## the gas-phase reaction InH3 + HF → InH2F + H2
transition-state theory on ωB97M-V//PBE0-D3(BJ) results
remark: not checked against measurements; the barrier from the reactants' complex may be much higher
log10 of the rate per molecule in s⁻¹ under 100 Pa of the co-reactant (200 °C): 2.3
log10 of the rate per molecule in s⁻¹ under 100 Pa of the co-reactant (300 °C): 2.6
log10 of the rate per molecule in s⁻¹ under 100 Pa of the co-reactant (400 °C): 2.8

## gas-phase reaction InMe2(dmp) + NH3 → InMe(NH2)(dmp) + CH4, dmp: 3-dimethylaminopropyl
transition-state theory on CCSD(T)//PBE0-D3(BJ) results
remark: not checked against measurements; the barrier from the reactants' complex may be much higher
log10 of the rate per molecule in s⁻¹ under 100 Pa of the co-reactant (200 °C): -9.3
log10 of the rate per molecule in s⁻¹ under 100 Pa of the co-reactant (300 °C): -7.2
log10 of the rate per molecule in s⁻¹ under 100 Pa of the co-reactant (400 °C): -5.8

## gas-phase reaction In(OiPr)3 + H2O → In(OH)(OiPr)2 + iPrOH
transition-state theory on ωB97M-V//PBE0-D3(BJ) results
remark: not checked against measurements; the saddle lies below the separated products; the reactants first form a complex; the barrier from the reactants' complex may be much higher
log10 of the rate per molecule in s⁻¹ under 100 Pa of the co-reactant (400 °C): 6.4

## gas-phase reaction Co(EtCp)2 + H2 → Co(EtCp)H + EtCpH
transition-state theory on PBE0-D3(BJ) results
remark: not checked against measurements; the saddle lies below the separated products; the functionals disagree widely; a ground state's spin is unsure; the products need a change of spin; oxidative addition wasn't searched
log10 of the rate per molecule in s⁻¹ under 100 Pa of the co-reactant (200 °C): -10.7
log10 of the rate per molecule in s⁻¹ under 100 Pa of the co-reactant (300 °C): -8.1
log10 of the rate per molecule in s⁻¹ under 100 Pa of the co-reactant (400 °C): -6.3

## the gas-phase reaction MoOBr4 + SiH4 → Mo(O)HBr3 + SiH3Br
transition-state theory on PBE0-D3(BJ) results
remark: not checked against measurements
log10 of the rate per molecule in s⁻¹ under 100 Pa of the co-reactant (200 °C): -5.6
log10 of the rate per molecule in s⁻¹ under 100 Pa of the co-reactant (300 °C): -4.2
log10 of the rate per molecule in s⁻¹ under 100 Pa of the co-reactant (400 °C): -3.1

## gas-phase reaction Ta(NtBu)(NMe2)3 + HF → Ta(NtBu)F(NMe2)2 + HNMe2
transition-state theory on r2SCAN-D4//PBE0-D3(BJ) results
remark: not checked against measurements; the reactants first form a complex; the barrier from the reactants' complex may be much higher
log10 of the rate per molecule in s⁻¹ under 100 Pa of the co-reactant (300 °C): 6.3
log10 of the rate per molecule in s⁻¹ under 100 Pa of the co-reactant (400 °C): 5.8

## gas-phase reaction NbEt5 + H2O → NbEt4(OH) + C2H6
transition-state theory on PBE0-D3(BJ) results
remark: not checked against measurements; the barrier from the reactants' complex may be much higher
log10 of the rate per molecule in s⁻¹ under 100 Pa of the co-reactant (200 °C): -0.3
log10 of the rate per molecule in s⁻¹ under 100 Pa of the co-reactant (300 °C): 0.1
log10 of the rate per molecule in s⁻¹ under 100 Pa of the co-reactant (400 °C): 0.4

## gas-phase reaction Ge(NMe2)4 + H2O → Ge(NMe2)3(OH) + HNMe2
transition-state theory on CCSD(T)//PBE0-D3(BJ) results
remark: not checked against measurements; the barrier from the reactants' complex may be much higher
log10 of the rate per molecule in s⁻¹ under 100 Pa of the co-reactant (200 °C): -6.2
log10 of the rate per molecule in s⁻¹ under 100 Pa of the co-reactant (300 °C): -4.6
log10 of the rate per molecule in s⁻¹ under 100 Pa of the co-reactant (400 °C): -3.5

## the gas-phase reaction HfCp2Me2 + NH3 → HfCpMe2(NH2) + CpH
transition-state theory on PBE0-D3(BJ) results
remark: not checked against measurements; the barrier from the reactants' complex may be much higher
log10 of the rate per molecule in s⁻¹ under 100 Pa of the co-reactant (200 °C): -11.6
log10 of the rate per molecule in s⁻¹ under 100 Pa of the co-reactant (300 °C): -9.1
log10 of the rate per molecule in s⁻¹ under 100 Pa of the co-reactant (400 °C): -7.3

## the gas-phase reaction SiMe3Cl + NH3 → SiMe2Cl(NH2) + CH4
transition-state theory on r2SCAN-D4//PBE0-D3(BJ) results
remark: not checked against measurements; the barrier from the reactants' complex may be much higher
log10 of the rate per molecule in s⁻¹ under 100 Pa of the co-reactant (200 °C): -21.0
log10 of the rate per molecule in s⁻¹ under 100 Pa of the co-reactant (300 °C): -16.9
log10 of the rate per molecule in s⁻¹ under 100 Pa of the co-reactant (400 °C): -14.0

## the gas-phase reaction PdCp2 + H2O → PdCp(OH) + CpH
transition-state theory on PBE0-D3(BJ) results
remark: not checked against measurements; the saddle lies below the separated products; a ground state's spin is unsure; the barrier from the reactants' complex may be much higher
log10 of the rate per molecule in s⁻¹ under 100 Pa of the co-reactant (200 °C): -9.2
log10 of the rate per molecule in s⁻¹ under 100 Pa of the co-reactant (300 °C): -7.0
log10 of the rate per molecule in s⁻¹ under 100 Pa of the co-reactant (400 °C): -5.5

## gas-phase reaction Rh(Me-amd)(cod) + NH3 → Rh(NH2)(cod) + HMe-amd, Me-amd: N,N'-dimethylacetamidinato, cod: 1,5-cyclooctadiene
transition-state theory on ωB97M-V//PBE0-D3(BJ) results
remark: not checked against measurements; the saddle lies below the separated products; the reactants first form a complex; the barrier from the reactants' complex may be much higher
log10 of the rate per molecule in s⁻¹ under 100 Pa of the co-reactant (200 °C): -6.1
log10 of the rate per molecule in s⁻¹ under 100 Pa of the co-reactant (300 °C): -3.3
log10 of the rate per molecule in s⁻¹ under 100 Pa of the co-reactant (400 °C): -1.4

## gas-phase reaction Si(OMe)4 + H2O → Si(OH)(OMe)3 + MeOH
transition-state theory on ωB97M-V//PBE0-D3(BJ) results
remark: not checked against measurements; the barrier from the reactants' complex may be much higher
log10 of the rate per molecule in s⁻¹ under 100 Pa of the co-reactant (200 °C): -8.3
log10 of the rate per molecule in s⁻¹ under 100 Pa of the co-reactant (300 °C): -6.5
log10 of the rate per molecule in s⁻¹ under 100 Pa of the co-reactant (400 °C): -5.1

## the gas-phase reaction Sc(OMe)3 + H2O → Sc(OH)(OMe)2 + MeOH
transition-state theory on ωB97M-V//PBE0-D3(BJ) results
remark: not checked against measurements; the saddle lies below the separated products; the reactants first form a complex; the barrier from the reactants' complex may be much higher; at the collision or kT/h limit
log10 of the rate per molecule in s⁻¹ under 100 Pa of the co-reactant (200 °C): 7.0

## gas-phase reaction PtMe2(cod) + H2O → PtMe(OH)(cod) + CH4, cod: 1,5-cyclooctadiene
transition-state theory on ωB97M-V//PBE0-D3(BJ) results
remark: not checked against measurements; the barrier from the reactants' complex may be much higher
log10 of the rate per molecule in s⁻¹ under 100 Pa of the co-reactant (200 °C): -12.7
log10 of the rate per molecule in s⁻¹ under 100 Pa of the co-reactant (300 °C): -10.1
log10 of the rate per molecule in s⁻¹ under 100 Pa of the co-reactant (400 °C): -8.2

## the gas-phase reaction RhCp(C2H4)2 + NH3 → Rh(NH2)(C2H4)2 + CpH
transition-state theory on CCSD(T)//PBE0-D3(BJ) results
remark: not checked against measurements; the saddle lies below the separated products; the barrier from the reactants' complex may be much higher
log10 of the rate per molecule in s⁻¹ under 100 Pa of the co-reactant (200 °C): -17.1
log10 of the rate per molecule in s⁻¹ under 100 Pa of the co-reactant (300 °C): -13.7
log10 of the rate per molecule in s⁻¹ under 100 Pa of the co-reactant (400 °C): -11.4

## the gas-phase reaction GeH4 + HF → GeH3F + H2
transition-state theory on PBE0-D3(BJ) results
remark: not checked against measurements; a structure keeps a stray imaginary mode; the barrier from the reactants' complex may be much higher
log10 of the rate per molecule in s⁻¹ under 100 Pa of the co-reactant (200 °C): -12.8
log10 of the rate per molecule in s⁻¹ under 100 Pa of the co-reactant (300 °C): -9.8
log10 of the rate per molecule in s⁻¹ under 100 Pa of the co-reactant (400 °C): -7.7

## gas-phase reaction B(OiPr)3 + HF → BF(OiPr)2 + iPrOH
transition-state theory on PBE0-D3(BJ) results
remark: not checked against measurements; the barrier from the reactants' complex may be much higher
log10 of the rate per molecule in s⁻¹ under 100 Pa of the co-reactant (200 °C): -4.4
log10 of the rate per molecule in s⁻¹ under 100 Pa of the co-reactant (300 °C): -3.2
log10 of the rate per molecule in s⁻¹ under 100 Pa of the co-reactant (400 °C): -2.3

## gas-phase reaction Si(nPr)Cl3 + HF → Si(nPr)FCl2 + HCl
transition-state theory on CCSD(T)//PBE0-D3(BJ) results
remark: not checked against measurements; the barrier from the reactants' complex may be much higher
log10 of the rate per molecule in s⁻¹ under 100 Pa of the co-reactant (200 °C): -11.5
log10 of the rate per molecule in s⁻¹ under 100 Pa of the co-reactant (300 °C): -9.1
log10 of the rate per molecule in s⁻¹ under 100 Pa of the co-reactant (400 °C): -7.3

## the gas-phase reaction In(NEt2)3 + H2O → In(NEt2)2(OH) + HNEt2
transition-state theory on ωB97M-V//PBE0-D3(BJ) results
remark: not checked against measurements; the saddle lies below the separated products; the reactants first form a complex; the barrier from the reactants' complex may be much higher
log10 of the rate per molecule in s⁻¹ under 100 Pa of the co-reactant (300 °C): 6.1
log10 of the rate per molecule in s⁻¹ under 100 Pa of the co-reactant (400 °C): 5.4

## gas-phase reaction TiEt4 + NH3 → TiEt3(NH2) + C2H6
transition-state theory on PBE0-D3(BJ) results
remark: not checked against measurements; the barrier from the reactants' complex may be much higher
log10 of the rate per molecule in s⁻¹ under 100 Pa of the co-reactant (200 °C): -3.5
log10 of the rate per molecule in s⁻¹ under 100 Pa of the co-reactant (300 °C): -2.6
log10 of the rate per molecule in s⁻¹ under 100 Pa of the co-reactant (400 °C): -2.0

## gas-phase reaction ZrBr4 + H2O → ZrBr3(OH) + HBr
transition-state theory on ωB97M(2)//PBE0-D3(BJ) results
remark: not checked against measurements; the barrier from the reactants' complex may be much higher
log10 of the rate per molecule in s⁻¹ under 100 Pa of the co-reactant (200 °C): 0.6
log10 of the rate per molecule in s⁻¹ under 100 Pa of the co-reactant (300 °C): 1.1
log10 of the rate per molecule in s⁻¹ under 100 Pa of the co-reactant (400 °C): 1.5

## gas-phase reaction Ga(NEt2)3 + NH3 → Ga(NH2)(NEt2)2 + HNEt2
transition-state theory on ωB97M-V//PBE0-D3(BJ) results
remark: not checked against measurements; the saddle lies below the separated products; the reactants first form a complex; the barrier from the reactants' complex may be much higher
log10 of the rate per molecule in s⁻¹ under 100 Pa of the co-reactant (200 °C): 1.7
log10 of the rate per molecule in s⁻¹ under 100 Pa of the co-reactant (300 °C): 1.7
log10 of the rate per molecule in s⁻¹ under 100 Pa of the co-reactant (400 °C): 1.8

## gas-phase reaction AlMe2Cl + H2O → AlMe2(OH) + HCl
transition-state theory on CCSD(T)//ωB97M-V results
remark: not checked against measurements; the saddle lies below the separated products; the reactants first form a complex; the barrier from the reactants' complex may be much higher
log10 of the rate per molecule in s⁻¹ under 100 Pa of the co-reactant (200 °C): 2.1
log10 of the rate per molecule in s⁻¹ under 100 Pa of the co-reactant (300 °C): 2.2
log10 of the rate per molecule in s⁻¹ under 100 Pa of the co-reactant (400 °C): 2.3